## ordered In0.5Ga0.5Te (P-3m1, No. 164), two-dimensional (2D) nanosheet, 1 layer thick
MS-B86bl results
remark: doubtful
IP: 5.4 eV

## Ni2CuGe4 (R-3m, No. 166)
SevenNet-0 (machine-learned potential) results
formation energy from the elements: -0.2 eV per atom

## Ga3AlBAs5 (Imm2)
DFT-r2SCAN results
calculated minimum vertical band gap: 0.829 eV

## Au6AgSn8 (R-3, No. 148), (11-20)-oriented surface, 8.1-Å-thick slab
DFT-r2SCAN results
remark: doubtful
density of states within about 0.2 eV of the Fermi energy: 0.368 states/eV per atom

## ordered In0.25Al0.75P0.25As0.75 (Pmm2, No. 25), Ga atom occupying an Al lattice site (Ga_Al) (site 3 of 3), 1 out of 12
DFT-HSE06 results
remark: doubtful: it includes the strain energy of another functional's geometry
energy of substitution: 0.4 eV

## SrCaMo2O8 (I-4)
DFT-PBEsol results
compression modulus: 77 GPa

## Sn4C2PSe (Amm2, No. 38)
DFT-r2SCAN results
density of states within about 0.4 eV of the Fermi energy: 0.187 states/eV per atom

## NiSe (P4_2/mnm, No. 136), (001)-oriented surface, 10.7-Å-thick slab
DFT-PBEsol results
density of states within about 0.2 eV of the Fermi energy: 0.817 states/eV per atom

## Gd2Ge2O7 (P1, No. 1), Sn atom occupying a Ge lattice site (Sn_Ge) (site 4 of 4), 1 out of 8
DFT-PBEsol results
total spin moment m_s of the cell: 56 μB
largest single-site spin moment (m_max): 6.888 μB

## Ba2PtPd (P2_1/m, No. 11)
MACE-MPA-0 (machine-learned potential) results
mean atomic volume: 31 Å³ per atom

## YMnNi4 (F-43m, No. 216), Sr atom occupying an Y lattice site (Sr_Y), 1 out of 4
DFT-r2SCAN results
density of states within about 0.4 eV of the Fermi energy: 0.731 states/eV per atom
spin polarisation in the vicinity of the Fermi level: -54.37 %
total spin moment m_s of the cell: 23.42 μB
largest single-site spin moment (m_max): 4.242 μB

## Sr2Pd4SnSb3 (P-4m2, No. 115), neutral Pd vacancy defect (Vac_Pd) (site 1 of 3), 30-atom simulation cell
DFT-r2SCAN results
average nearest-neighbor outward relaxation at the defect site: -0.012 Å
largest displacement of a host atom: 0.064 Å

## Ga2Al3BN6 (R3, No. 146), neutral antisite Al on the B sublattice (Al_B), 48 atoms per supercell, pure elements as reference
DFT-PBEsol results
formation energy: -1.3 eV

## KNaCdSnS4 (I-4), (100) surface, 13.9 Å film
DFT-HSE06 results
calculated minimum vertical band gap: 2.935 eV

## GdCd2 (P6/mmm, No. 191), (11-20)-oriented surface, 4.9-Å-thick slab
DFT-PBEsol results
density of states within about 0.2 eV of the Fermi energy: 1.550 states/eV per atom
spin polarisation in the vicinity of the Fermi level: -12.59 %
largest single-site spin moment (m_max): 7.232 μB

## ZrAuGa, (11-20)-oriented film, roughly 9 Å in thickness, outermost Au sites occupied by Cu
SOGGA results
work function: 4.2 eV

## Hg3Zn3Se2Te4 (Pmm2, No. 25), neutral Hg vacancy defect (Vac_Hg) (site 2 of 3), 24-atom simulation cell
AK13 results
calculated widest band gap in the vicinity of the Fermi level: 1.207 eV
calculated E_LUMO − E_HOMO: 1.207 eV

## SrAuSbSe3 (P2_1/m, No. 11), (010)-oriented surface, 6.0-Å-thick slab
DFT-PBEsol results
nearest-neighbor distance averaged over all atoms: 2.626 Å
film thickness (nucleus to nucleus): 4.859 Å
minimum interatomic distance: 2.453 Å

## ZrOHBr (R3m, No. 160)
r²SCAN+D3(BJ) results
directionally averaged hole effective mass (harmonic mean): 1.854 m₀

## In3Al3As4Sb2 (P2), Cd substituting for In (next to 2 As and 2 Sb), 1 in 6
r²SCAN+D4 results
remark: doubtful
energy of substitution: 0.7 eV

## YSiTe3, two-dimensional (2D) nanosheet
DFT-PBEsol results
E_vac − E_CBM: 4.7 eV

## Ba2SrS3 (P-3m1, No. 164), (10-10)-oriented surface, 15.2-Å-thick slab
DFT-PBEsol results
specific surface energy: 1.0 J m-2

## Pd5Se2 (C2/c, No. 15), (001)-oriented surface, 8.2-Å-thick slab
optB88-vdW results
density of states within about 0.2 eV of the Fermi energy: 0.653 states/eV per atom

## La2PdZn (P21/m), (010) surface, 9.2 Å film
DFT-r2SCAN results
calculated bandgap energy: 0.0 eV

## HfAuIn (Cmcm, No. 63)
DFT-r2SCAN results
mean atomic volume: 22 Å³ per atom

## ordered GaP0.5Sb0.5 (Cm, No. 8), (010)-oriented surface, 8.2-Å-thick slab
PBEsol+D3(BJ) results
E_vac − E_CBM: 3.9 eV

## paraguanajuatite (Bi2Se3), Sc atom occupying a Bi lattice site (Sc_Bi), 1 out of 14
DFT-HSE06 results
remark: doubtful: it includes the strain energy of another functional's geometry
energy of substitution: -3.8 eV

## Pt4NiAu (P4/mmm, No. 123), (110)-oriented surface, 7.8-Å-thick slab
DFT-PBEsol results
total magnetic moment per atom: 0.2 Bohr magnetons per atom

## La2PtNiZn4 (Amm2)
DFT-r2SCAN results
mean atomic volume: 19 Å³ per atom

## V4InC2Sb (P-6m2, No. 187), Ta atom occupying a vanadium lattice site (Ta_V) (site 2 of 2), 1 out of 16
DFT-r2SCAN results
density of states within about 0.4 eV of the Fermi energy: 0.723 states/eV per atom

## Co2Pd2Ni (I4mm, No. 107), (110)-oriented surface, 3.7-Å-thick slab
DFT-HSE06 results
total magnetic moment per atom: 1.1 Bohr magnetons per atom

## AuCuIn4 (P4/mmm, No. 123), neutral antisite Au on the Cu sublattice (Au_Cu), 24-atom simulation cell
vdW-DF2 results
density of states within about 0.4 eV of the Fermi energy: 0.328 states/eV per atom